crystal, symmetry, system, theory, average volume per atom [Å³ per atom]
trigonal Hg2Be2SeTe3, P3m1, +2.4% (10-10) biaxial strain, r2SCAN-L, 28.4
Rb2InGaAs2O, Cm, at 3 GPa, HSE06, 24.3
hexagonal Hf2CAs, P63/mmc, -2% (0001) biaxial strain, r2SCAN, 15.4
Fe5Si7, I4mm, -, SevenNet-l3i5 (machine-learned potential), 12.5
tetragonal ZrNi8, I4/mmm, -, PET-OMat-S (machine-learned potential), 11.8
tetragonal Zn7CuO8, P4/mmm, -2% (110) biaxial strain, PBEsol, 9.4
rhombohedral InGa4Al2As7, R3m, -, SevenNet-0 (machine-learned potential), 24.5
tetragonal LiAgCrO4, I-4, [001] axis strained uniaxially by +3.6%, PET-OMAD-S (machine-learned potential), 14.3